DFT results

With DFT (LDA), we obtain for tetragonal Cs2PbCl2Br2 (100) [No. 139] (8.4 Å film) (remark: doubtful: it includes the strain energy of another functional's geometry) a surface energy of 0.19 J m-2.